DFT results

formula & case & method & remark & mean Ga 1s core-level binding-energy shift in the initial-state approximation for the 31 sites bonded to 4 O, with respect to the mean of all Ga sites [eV] & mean Ga 1s core-level binding-energy shift in the initial-state approximation for the 14 sites bonded to 5 O, with respect to the mean of all Ga sites [eV] & mean Ga 1s core-level binding-energy shift in the initial-state approximation for the 3 sites bonded to 6 O, with respect to the mean of all Ga sites [eV] \\
\hline
amorphous oxide of In and Ga in the atomic ratio 1:2 & 48 Ga atoms, melt-quench model no. 7, without defects & r2SCAN & not checked against measurements; a learned potential made the glass & 0.00 & 0.01 & -0.09 \\